1. Pb2NiBa (Cmcm, No. 63): r2SCAN energy of formation -0.39 eV/atom
2. Sc2ZrO (P63/mmc): PBEsol energy of formation -1.56 eV/atom
3. LuZnSn2 (P4/nmm): HSE06 energy of formation -0.41 eV/atom
4. Ga8In4AsPSb10 (Cm): PET-OMAD-S (machine-learned potential) energy of formation -0.09 eV/atom
5. Al5Cu6Nb (Cmmm, No. 65): SG4 energy of formation -0.15 eV/atom
6. SnAg2SSe2 (Cmc2_1, No. 36): PET-MAD-S 1.6 (machine-learned potential) energy of formation -0.29 eV/atom
7. Nb3GaC2 (P63/mmc): HSE06 energy of formation -0.72 eV/atom
8. LaRhAuGa2 (P4/nmm): r2SCAN+rVV10 energy of formation -0.78 eV/atom
9. HgPb2SeTe2 (I4/mmm, No. 139): SevenNet-l3i5 (machine-learned potential) energy of formation -0.31 eV/atom
10. CaS2 (Pna2_1, No. 33): HSE06 energy of formation -1.42 eV/atom
11. Co2RuTiSi5 (P3m1, No. 156): r2SCAN-L (remark: doubtful: it includes the strain energy of another functional's geometry) energy of formation -0.36 eV/atom
12. TcRb2CsO4 (I-4, No. 82): LDA (remark: doubtful: it relaxed to a cell whose proportions differ from the given one's by over 8%) energy of formation -1.79 eV/atom
13. BaIr2Ga5 (Immm): optPBE-vdW energy of formation -0.50 eV/atom
14. Fe2CrCSn (P4/mmm, No. 123): MACE-MPA-0 (machine-learned potential) energy of formation 0.04 eV/atom
15. AlGa2BN4 (P-6m2, No. 187): SevenNet-0 (machine-learned potential) (remark: doubtful: it relaxed to a cell whose proportions differ from the given one's by over 8%) energy of formation -0.31 eV/atom
16. BaCuMnS3 (P21/m): SOGGA (remark: doubtful: it includes the strain energy of another functional's geometry) energy of formation -0.99 eV/atom